| Crystal | Symmetry | System | Method | Remark | Result |
|---|---|---|---|---|---|
| gaseous MoOCl(NEt2)⁺ | - | doublet, cation of: chloro(diethylamido)oxomolybdenum | ωB97X-D3(BJ) | - | net atomic charge of molybdenum in the Hirshfeld scheme 0.92 e; net atomic charge of oxygen in the Hirshfeld scheme -0.22 e; net atomic charge of chlorine in the Hirshfeld scheme -0.08 e; Hirshfeld charge on the NEt2 ligand 0.38 e; Hirshfeld spin population on the Mo atom 1.04; Hirshfeld spin population on the O atom -0.01 |
| α-cristobalite SiO$_{2}$(101) with 4.9 F atoms per nm² | - | ligand transfer F* + Ga(CH3)3 → CH3* + GaF(CH3)2, which hands CH3 to a top Si atom (originally bonded to 3 O and 1 F), simulation cell with a 1.63 nm² cross-section parallel to the surface | ωB97M-V//r²SCAN+rVV10 with a CCSD(T) cluster correction | r2SCAN+rVV10 missed its lab check on barriers | ΔE‡ relative to the adsorbed state 1.19 eV; apparent activation barrier relative to the separated reactants 0.78 eV; backward barrier from the adsorbed product state 1.05 eV; overall barrier including desorption (largest rise from any state to a later one) 1.19 eV |
| gaseous SbCl3(PH3)⁺ | - | doublet, in loosely held pieces, cation of: trichloro(phosphine)antimony | ωB97X-D3(BJ) | DFT may falsely share the charge between the ion's pieces | ZPE correction 0.828 eV; lowest harmonic vibrational wavenumber 52 1/cm; largest harmonic wavenumber 2587 1/cm |
| single Br_Si defect 1.5 Å beneath the Si-terminated CoSi$_{2}$(111) surface | - | - | rev-vdW-DF2 | metastable, as the impurity lies over 1 eV lower away from the site | h_Br above the clean-surface top atomic plane -1.36 Å; Δr(Br) relative to the lattice site 0.10 Å; r(Br–nearest Co) 2.35 Å; r(Br–nearest Si) 2.79 Å; QTAIM charge of Br -0.32 e; maximum host-atom displacement Δr$_{max}$ 0.24 Å |
| La$_{2}$IrIn$_{8}$ | P4/mmm, #123 | at the r2SCAN equilibrium geometry | LAK + Boltzmann transport with a constant mean free path | the same calculation in r2SCAN missed its lab check; so anisotropic that a polycrystal's value can lie far from the mean | effective carrier density derived from the magnitude of the averaged Hall coefficient at 295 K 1.44 ×10²² cm⁻³; μ$_{H}$/λ at 295 K (mean free path λ in nm) 2.40 cm² V⁻¹ s⁻¹ |
| unimolecular gas-phase decomposition of FeCl(CO)$_{3}$ to FeCl(CO)$_{2}$ + CO | - | - | PBE0-D3(BJ)//ωB97X-D3(BJ) | not checked against measurements; a ground state's spin is unsure | bond cleavage energy at 0 K 0.74 eV |
| third transition state in the aqueous oxidation of the Si-H bond of Si(OH)F2-H by peracetic acid | - | 3 further explicit waters, etchant at 1 mol/L, multistep oxidation; at this point: Si-O forms | B3LYP-D4/C-PCM | - | Si–H_LG distance (LG: leaving group) 1.467 Å; magnitude of the imaginary vibrational frequency 82 1/cm; interatomic distance r(Si-O) for the developing bond 2.595 Å; ∠(incoming group···central atom–leaving group) 77 ° |
| Pca2_1 Hf$_{0.5}$Zr$_{0.5}$O$_{2}$ (011) slab in vacuum (8 cation layers) | - | P$_{s}$ along c, interleaved Hf and Zr atomic layers, each surface carrying 3 H$_{2}$O and the positive one donating 1 H⁺ to the negative one, counts per 37 Å² cell | r²SCAN+rVV10 | not checked against measurements | effective coordination number in cation layer 7, counted from the positively polarized surface 6.8; effective coordination number in cation layer 8, counted from the positively polarized surface 6.4 |
| β-Si$_{3}$N$_{4}$ | - | V$_{N}$-H$_{i}$ associate, charge -1, spin 1/2, on the N site with 3 Si at a mean 1.74 Å, about C1 symmetry, nucleus: Si with 1 H at 1.71 Å and 3 N at 1.77 to 1.81 Å, 2.93 Å from the atom with the most spin | r²SCAN on HSE06 geometries | this charge is never the stable one | N↑ − N↓ in the atom's Voronoi cell 0.158 electrons |
| CaRh$_{2}$Ge$_{2}$ | I4/mmm, #139 | - | r²SCAN + spin-orbit coupling | not checked against measurements | ballistic conductance per unit area across the (001) plane 0.480 ×10¹⁵ S/m²; ballistic conductance per unit area across the (100) plane 0.368 ×10¹⁵ S/m²; ballistic conductance per unit area across the (110) plane 0.366 ×10¹⁵ S/m²; ballistic conductance per unit area across the (101) plane 0.391 ×10¹⁵ S/m²; ballistic conductance per unit area across the (111) plane 0.375 ×10¹⁵ S/m²; ⟨G/A⟩ in the ballistic limit, averaged over all plane normals 0.406 ×10¹⁵ S/m² |
| amorphous Ga2O3 | - | O atom (bonded to 3 Ga; 3.13 Å from the defect) at interstitial H (charge -1; as a hydroxyl; nearest metals Ga at 2.3 Å, Ga at 2.5 Å, Ga at 2.6 Å, Ga at 2.9 Å and Ga at 3.2 Å) | r2SCAN | not checked against measurements; a learned potential made the glass; metals trap two of the electrons, and in HSE06 such forms are almost never as stable as charge +1; includes a lasting rearrangement of the glass; without the cell's charged background, about 0.2 eV higher per unit of positive charge; with the core hole its sign may differ | initial-state oxygen 1s core-electron binding energy minus its mean value in the film without defects 0.44 eV; initial-state O 1s core-level binding energy shift relative to the same atom in the defect-free structure 0.06 eV |
| amorphous HfO$_{2}$ with 6.7 OH/nm² | - | reaction C4H10N* + H2O → BuNH2 + OH* at a full inhibitor layer of butylamine (bound by BuNH2 + OH* → C4H10N* + H2O; 4.2 per nm²), 1.19 nm² supercell, gas pressure 10 Pa | transition-state theory on optB88-vdW//r²SCAN+rVV10 | r2SCAN+rVV10 missed its lab check on layers' densities and losses; a higher saddle may lie on the way; a lower path may exist; an unconfirmed saddle; one patch of a glass that a learned potential made; with estimated vibrations | log10 of the site-normalised net rate (s⁻¹) at 150 °C, parallel reactions not considered -0.3; log10 of the site-normalised net rate (s⁻¹) at 250 °C, parallel reactions not considered 0.4; log10 of the site-normalised net rate (s⁻¹) at 350 °C, parallel reactions not considered 0.9; log10 of the site-normalised net rate (s⁻¹) at 450 °C, parallel reactions not considered 1.2 |
| B2 ScRu | - | at the r2SCAN equilibrium geometry | r²SCAN + spin-orbit coupling + Boltzmann transport with a constant mean free path | not checked against measurements | relative resistivity change in a transverse magnetic field (orbital effect, averaged over three axes, B times mean free path of 100 T nm) 0.54 %; relative resistivity change in a transverse magnetic field (orbital effect, averaged over three axes, B times mean free path of 1000 T nm) 20 %; longitudinal orbital MR (three-axis average, field × mean free path = 100 T nm) 0.11 %; longitudinal orbital MR (three-axis average, field × mean free path = 1000 T nm) 4.8 % |
| a-In$_{2}$O$_{3}$ | - | In atom (bonded to 6 O at 2.09 to 2.52 Å), defect-free quenched configuration #2 | r²SCAN with semicore states | such values missed their lab check, which had only other elements; a learned potential made the glass | ¹¹⁵In NMR quadrupolar coupling parameter C_Q 353 MHz |
| LuCuAs2 | P4/nmm | r2SCAN structure | LAK + Boltzmann transport with a constant mean free path | not checked against measurements | relative resistivity change in a transverse magnetic field (orbital effect, averaged over three axes, B times mean free path of 100 T nm) 1.4 %; relative resistivity change in a transverse magnetic field (orbital effect, averaged over three axes, B times mean free path of 1000 T nm) 55 %; longitudinal orbital MR (three-axis average, field × mean free path = 100 T nm) 0.57 %; longitudinal orbital MR (three-axis average, field × mean free path = 1000 T nm) 8.9 % |
| amorphous In-Ga-Zn-O (In:Ga:Zn = 3:1:1) | - | O atom (bonded to 2 In and 1 Ga; 3.68 Å from the defect) at interstitial H (charge +1; as a hydroxyl; nearest metals In at 2.5 Å, Ga at 2.6 Å, In at 2.7 Å, In at 2.7 Å and In at 2.8 Å) | HSE06 on r²SCAN geometries | such values missed their lab check; a learned potential made the glass | nuclear quadrupole coupling constant C_Q of ¹⁷O 4.46 MHz |
| elementary step *N$_{2}$H$_{4}$ → 2 *NH$_{2}$ on Mo(110) in the presence of 12.5 preadsorbed NH species per nm² | - | 1.12 nm² of surface per periodic cell | RPBE//rev-vdW-DF2 | the barrier may be too high, as the path starts above the reactants' lowest state; the reactant is unbound in this method, so this means little | E$_{TS}$ − E$_{IS}$, with the adsorbed reactant as initial state 1.40 eV |
| pristine TiN (100) facet | - | Si atom (bonded to 3 H and Si) of intact adsorbed Si2H6, surface concentration Γ = 0.86 nm⁻² | RPBE ΔSCF on r²SCAN+rVV10 geometries | its lab check passed, but had no case like this | silicon 2p3/2 electron binding energy below the Fermi level after calibration against a single experimental peak 101.08 eV |
| junction with 11.9 F atoms per nm² sandwiched between (001)-oriented C54 TiSi$_{2}$ electrodes | - | bottom-to-top sequence, in-plane close-packed directions aligned, indexed with a < b < c | r2SCAN | an idealized interface; a lower structure may exist | mean Bader charge of the interlayer's F atoms -0.84 e; shortest F-Si contact 1.62 Å; shortest F-Ti contact 1.99 Å |
| AlSb | F-43m | P on Al's site | r²SCAN+rVV10 | - | shortest P–Sb bond length, q = -1 2.60 Å; P off-site displacement, q = -1 1.40 Å |
| gas-phase dissociation InMe2(NH3) → InMe2 + NH3 | - | - | PBE0-D3(BJ)//ωB97X-D3(BJ) | not checked against measurements | bond cleavage energy at 0 K 0.49 eV |
| amorphous Ta2O5 | - | reaction Ta-O + NH3 → Ta-NH2 + H-O of one molecule with one Ta-O bond, at one 2.13 Å bond picked as typical, with the attacked Ta bonded to 6 O, and the leaving O to 3 Ta at angles of 98° and 147° to the bond | rev-vdW-DF2 on r²SCAN+rVV10 geometries | the same calculation in r2SCAN+rVV10 missed its lab check on reaction energies; a learned potential made the glass; other bonds change too; the search is unsure in glasses with a metal; the attacked bond doesn't fully break | energy change on reaction, starting from the free gas and the gas-free glass (negative when favoured) 1.26 eV |
| an isolated pair of neutral Mn and Ba atoms | - | lowest electronic state found, relative to the separate atoms | scalar-relativistic MP2 | not checked against measurements; less sure, as one determinant describes the pair poorly; far from CCSD(T), as second order isn't enough | interatomic potential at 1.5 Å 15.88 eV; interatomic potential at 2 Å 0.846 eV |
| Al$_{2}$La | Fd-3m, #227 | V$_{Al}$ defect | r²SCAN + dilute-defect thermodynamics with r²SCAN vibrations | this method missed its lab check on diffusion in compounds | log10 of the equilibrium defect site fraction (per lattice site) at 400 °C, on-stoichiometry -10.4; log₁₀ of the thermal-equilibrium defect concentration per lattice site at 400 °C for an 0.2 at.% Al excess -13.5; log₁₀ of the thermal-equilibrium defect concentration per lattice site at 400 °C for an 0.2 at.% La excess -6.3 |